hydroxylated (101) face of α-cristobalite (SiO2) bearing 4.9 Q³ silanols per nm², etch step (*O)3SiF + HF(g) → (*O)2SiF2 + *OH (HF breaking the Si-O back bond; biaxially strained by -4%), 1.50 nm² supercell by transition-state theory on HSE06-D3(BJ)//r²SCAN+rVV10 with a CCSD(T) cluster correction (remark: r2SCAN+rVV10 missed its lab check on barriers) -> log₁₀ of the barrier-crossing rate (s⁻¹ per free site) from the gas phase at 25 °C and 1 Torr -17.9, log₁₀ of the barrier-crossing rate (s⁻¹ per free site) from the gas phase at 250 °C and 1 Torr -9.2, log₁₀ of the barrier-crossing rate (s⁻¹ per free site) from the gas phase at 600 °C and 1 Torr -4.5, log10 k (k in s⁻¹, reaction from the adsorbed state, 25 °C) -17.9, log10 k (k in s⁻¹, reaction from the adsorbed state, 250 °C) -4.9, log10 k (k in s⁻¹, reaction from the adsorbed state, 600 °C) 2.0